Crystal	Space group	Theory	Elastic constant (C11) [GPa]	Elastic constant (C12) [GPa]	Elastic constant (C13) [GPa]	Elastic constant (C33) [GPa]	Elastic constant (C44) [GPa]
hexagonal Sr2AuZnSn2	P-6m2	DFT-r2SCAN	103	45.0	27.6	46.4	24.6